1. TiN (titanium(III) nitride): PBEsol + Boltzmann transport (remark: the same calculation in r2SCAN missed its lab check; the mean free path is too short for Boltzmann transport to be reliable) phonon contribution to the electrical resistivity at 295 K 13.7 micro-ohm cm, phonon contribution to the electrical resistivity at 373 K 18.7 micro-ohm cm, phonon contribution to the electrical resistivity at 673 K 36.7 micro-ohm cm
2. the gas-phase dissociative electron attachment e⁻ + GaCl2(PH3) → GaCl(PH3)⁻ + Cl: B2GP-PLYP-D3(BJ)//ωB97X-D3(BJ) (remark: not checked against measurements) thermodynamic threshold (T = 0 K) 2.18 eV